Computed values

La5Ga4Al (P4/mmm) by DFT-PBEsol -> volume 25.7 Å³ per atom